Computed values

According to r2SCAN+SOC, CuLaCa₂ in P4mm has a formation enthalpy of -0.02 eV per atom. At the SCAN+rVV10 level, PtMo₂Ti in P4₂/mmc (remark: doubtful: it includes the strain energy of another functional's geometry) shows a formation enthalpy of -0.46 eV per atom. At the optB88-vdW level, Al₃ZnCa₃Ge₂ in P-62m (remark: doubtful: it includes the strain energy of another functional's geometry) shows a formation enthalpy of -0.53 eV per atom. At the SevenNet-0 (machine-learned potential) level, Al₂Rh₃Nb in P4/mmm shows a formation enthalpy of -0.90 eV per atom. At the WC level, Al₄NbZr in F-43m shows a formation enthalpy of -0.41 eV per atom. At the LDA level, AlTlSSe in Pm (remark: doubtful: it includes the strain energy of another functional's geometry) shows a formation enthalpy of -0.46 eV per atom. At the GGA-PBEsol level, TiLiNO in Pmmn shows a formation enthalpy of -2.15 eV per atom. At the r²SCAN level, RbLiZnTe2 in P3m1 shows a formation enthalpy of -0.97 eV per atom.